Tb4GaS3 in Pm-3m, no. 221 was studied in DFT (r2SCAN), where its phonon-limited resistivity at 300 K along the best direction in r2SCAN, with any correction for spin-orbit coupling equals 19.49 μΩ cm.